Calculations on half-Heusler TiCoAs (10 GPa) with DFT-PBEsol yield a min. optical phonon freq. at Γ (imag. as negative) of 281.6 cm-1 and a ⟨ε∞⟩ of 18.38.
Calculations on ScInGa2Se6 (scandium indium gallium selenide) (space group R3) with DFT-PBEsol yield a hole effective mass (harmonic mean over directions) of 0.656 m0.
Calculations on BaSrZr2O6 (barium strontium zirconium oxide) (space group P4/mmm) with rigid-ion Morse (force field) yield an incompressibility of 181 GPa.
With PET-OMAD-S (machine-learned potential), we obtain for SiSeCl2 (space group C2/m) (remark: doubtful: it includes the strain energy of another functional's geometry) a ΔEf of -0.24 eV per atom.